Computed values

| Compound | Symmetry | Method | CIELAB lightness L* | CIELAB a* | CIELAB b* (+ yellow, − blue) | C* (CIELAB color) |
|---|---|---|---|---|---|---|
| tetragonal Sc3IrPd2 | P4/mmm, No. 123 | r2SCAN | 72 | 1 | 17 | 17 |
| orthorhombic Sc3OS | Cmcm, No. 63 | r2SCAN | 74 | -3 | 12 | 12 |
| orthorhombic PuPd5 | Cmmm, No. 65 | r2SCAN | 77 | 2 | 0.00 | 2 |
| orthorhombic PtZn2 | Pnma, No. 62 | r2SCAN | 86 | 0.00 | 14 | 14 |
| hexagonal Ti6Ga2As | P-62m, No. 189 | r2SCAN | 73 | 6 | -2 | 6 |
| orthorhombic La2Pt3Al5 | Ibam, No. 72 | r2SCAN | 74 | 1 | -1 | 1 |
| tetragonal CoRuIr2 | I4/mmm, No. 139 | r2SCAN | 88 | 0.00 | -2 | 2 |
| tetragonal Sr2CoN | P4/mmm, No. 123 | r2SCAN+rVV10 | 71 | -5 | -2 | 5 |
| orthorhombic Sc2RuPdGa4 | Amm2, No. 38 | r2SCAN | 75 | 4 | -3 | 5 |
| monoclinic Ba5Rh2Zn5 | C2/m, No. 12 | r2SCAN | 77 | 2 | 1 | 2 |
| CsTlPbBi2 | I-4m2 | r2SCAN+rVV10 | 74 | 2 | -3 | 4 |
| KNi(CO3)2 | R-3 | r2SCAN+U | 26 | 5 | -7 | 9 |